DFT results

- Zn<sub>2</sub>SbTe (Amm2): rev-vdW-DF2 formation enthalpy -0.03 eV atom⁻¹